{"compound": "gas-phase protolysis Cu(iPr-amd) + N2H4 → Cu(NH2NH) + HiPr-amd", "system": "HiPr-amd: N,N'-diisopropylacetamidine, iPr-amd: N,N'-diisopropylacetamidinate", "method": "ωB97M-V//ωB97X-D3(BJ)", "Eckart tunneling correction factor for the highest transition state at 100 °C": 1, "Eckart tunneling correction factor for the highest transition state at 200 °C": 1, "Eckart tunneling correction factor for the highest transition state at 300 °C": 1, "Eckart tunneling correction factor for the highest transition state at 400 °C": 1}
{"compound": "the gas-phase oxidative addition Ir(CH2CHCH2)(CO)3 + NH3 → IrH(CH2CHCH2)(NH2)(CO)3", "method": "ωB97M-V//ωB97X-D3(BJ)", "Eckart tunneling correction factor for the highest transition state at 100 °C": 3.4, "Eckart tunneling correction factor for the highest transition state at 200 °C": 2, "Eckart tunneling correction factor for the highest transition state at 300 °C": 1.6, "Eckart tunneling correction factor for the highest transition state at 400 °C": 1.4}
{"compound": "gas-phase ligand exchange Hf(N(CH3)2)4 + BH3 → HfH(N(CH3)2)3 + BH2N(CH3)2", "method": "ωB97M-V//ωB97X-D3(BJ)", "Eckart tunneling correction factor for the highest transition state at 100 °C": 1, "Eckart tunneling correction factor for the highest transition state at 200 °C": 1, "Eckart tunneling correction factor for the highest transition state at 300 °C": 1, "Eckart tunneling correction factor for the highest transition state at 400 °C": 1}
{"compound": "the gas-phase ligand exchange Pt(CH3)2(cod) + AlCl3 → Pt(CH3)(cod)Cl + Al(CH3)Cl2", "system": "cod: 1,5-cyclooctadiene", "method": "ωB97M-V//ωB97X-D3(BJ)", "Eckart tunneling correction factor for the highest transition state at 100 °C": 1, "Eckart tunneling correction factor for the highest transition state at 200 °C": 1, "Eckart tunneling correction factor for the highest transition state at 300 °C": 1, "Eckart tunneling correction factor for the highest transition state at 400 °C": 1}
{"compound": "the gas-phase silylation SiHCl3 + SiHCl3 → SiHCl2SiCl3 + HCl", "method": "ωB97M-V//ωB97X-D3(BJ)", "Eckart tunneling correction factor for the highest transition state at 100 °C": 2.2, "Eckart tunneling correction factor for the highest transition state at 200 °C": 1.6, "Eckart tunneling correction factor for the highest transition state at 300 °C": 1.4, "Eckart tunneling correction factor for the highest transition state at 400 °C": 1.2}
{"compound": "TiBr4 + SiH4 → Ti(SiH3)Br3 + HBr (silylation, gas phase)", "method": "ωB97M-V//ωB97X-D3(BJ)", "Eckart tunneling correction factor for the highest transition state at 100 °C": 1.1, "Eckart tunneling correction factor for the highest transition state at 200 °C": 1.1, "Eckart tunneling correction factor for the highest transition state at 300 °C": 1, "Eckart tunneling correction factor for the highest transition state at 400 °C": 1}
{"compound": "gas-phase abstraction Ru(cymene)(tmm) + H → Ru(cyclo[C(CH(CH3)2)CHCHC(CH2)CHCH])(tmm) + H2", "system": "cymene: p-cymene, tmm: trimethylenemethane", "method": "ωB97M-V//ωB97X-D3(BJ)", "Eckart tunneling correction factor for the highest transition state at 100 °C": 4.8, "Eckart tunneling correction factor for the highest transition state at 200 °C": 2.6, "Eckart tunneling correction factor for the highest transition state at 300 °C": 1.9, "Eckart tunneling correction factor for the highest transition state at 400 °C": 1.6}
{"compound": "gas-phase reaction HfCl4 + Si(OH)2(OSiH3)2 → Hf(OSi(OH)(OSiH3)2)Cl3 + HCl", "system": "second reactant: a molecular model of a geminal silanol; surface modeled: silica", "method": "ωB97M-V//ωB97X-D3(BJ)", "remark": "another of the model's groups binds in the highest saddle, which may lie too low", "Eckart tunneling correction factor for the highest transition state at 100 °C": 1, "Eckart tunneling correction factor for the highest transition state at 200 °C": 1, "Eckart tunneling correction factor for the highest transition state at 300 °C": 1, "Eckart tunneling correction factor for the highest transition state at 400 °C": 1}